First-principles data

compound  symmetry  system  method  remark  result
Ir2RhCu  No. 25  -  rMS-RPBEl  -  density of states within about 0.2 eV of the Fermi energy 1.014 states/eV per atom; mean Fermi velocity ⟨v_F⟩ 3.477 10⁵ m/s
GaAlNP  No. 156  -  LDA  -  G_H 52.83 GPa; aggregate Young's modulus Y (VRH) 136.9 GPa; elastic stiffness coefficient c11 168.1 GPa; elastic stiffness coefficient c12 83.46 GPa; elastic stiffness coefficient c13 61.13 GPa; elastic stiffness coefficient c33 267.4 GPa
Ba4PoTe3  Pm-3m  -  PET-MAD-S 1.6+D3(BJ) (machine-learned potential)  -  mean atomic volume 43.4 Å³ per atom
ordered In0.25Al0.75Sb  No. 156  biaxial ε_∥ = +3%, (11-20) plane  PBEsol+D3(BJ)  -  calculated direct band gap 0.178 eV
LaCuAu2  No. 139  -  HSE06  -  density of states within about 0.2 eV of the Fermi energy 0.432 states/eV per atom; mean Fermi velocity ⟨v_F⟩ 7.208 10⁵ m/s
LuFCl2  No. 15  -  HSE06  -  calculated energy band gap 6.40 eV
YScSeS  No. 8  -  HISS  -  density of states within about 0.4 eV of the Fermi energy 0.188 states/eV per atom; enthalpy of mixing ΔH_mix from the R3m end members Sc2SeS and Y2SeS 19.14 meV/atom
MgSc3O  Pm-3m  +1.5% shear strain between [110] and [001]  HSE12  -  density of states within about 0.2 eV of the Fermi energy 0.396 states/eV per atom; strain energy 1.107 meV/atom; σ_shear 1.315 GPa
Hg2SiSeS3  P1  -  WC  doubtful: it includes the strain energy of another functional's geometry  enthalpy of mixing ΔH_mix from the I-4 end members Hg2SiS4 and Hg2SiSe4 1.455 meV/atom
PbSi7C8  No. 216  -  PBEsol  -  calculated direct band gap 1.502 eV
RhSn2  No. 140  biaxially strained by +2% in the (001) plane, cell otherwise fixed  HISS  -  density of states within about 0.2 eV of the Fermi energy 0.279 states/eV per atom; strain energy 15.01 meV/atom; average of the two in-plane principal stresses (tension taken as positive) 5.910 GPa
Zn2Y2Cu2As3P  Cm  +2% biaxial strain in the (001) plane  HSE06  -  calculated direct band gap 0.645 eV; strain energy 6.698 meV/atom; average of the two in-plane principal stresses (tension taken as positive) 2.752 GPa
Pb3GeSSe3  No. 8  -  HSE06  -  calculated direct band gap 0.994 eV
Cu2AgZn  No. 123  -  LDA  doubtful  mean Fermi velocity ⟨v_F⟩ 10.57 10⁵ m/s
TiMo  No. 65  -  PET-OMAD-S (machine-learned potential)  -  mean atomic volume 15.4 Å³ per atom
CsNaMg2P2  No. 99  -  PBEsol  doubtful  static dielectric constant ε_0 12.9
Sc3ZnAlIn  No. 139  -  PET-MAD-S 1.6 (machine-learned potential)  -  mean atomic volume 20.1 Å³ per atom
VSi4C5  No. 156  -  vdW-DF-cx  -  net magnetization 0.06 Bohr magnetons per atom
ScAgSSe  No. 160  -  r2SCAN-L  -  mean atomic volume 22.4 Å³ per atom
Y2ZrScP2  Immm  -  MACE-MPA-0 (machine-learned potential)  -  max. Γ phonon freq. (computed cell) 250.7 cm^-1; enthalpy of mixing ΔH_mix from the I4/mmm end members YScP and YZrP 9.026 meV/atom
CuPN2  No. 122  -3.6% strain along the [001] axis, no transverse cell relaxation  LDA  -  strain energy 14.57 meV/atom; σ_uniaxial (tensile > 0) -14.20 GPa
Ti3SnN2  No. 194  -  PBEsol  -  mean atomic volume 12.4 Å³ per atom
Cs2AcLaSe2S2  P2/m  -  PBEsol  -  bulk elastic modulus 35 GPa
RuNiGaSi  Pmmm  -  PBEsol  -  calculated energy band gap 0.00 eV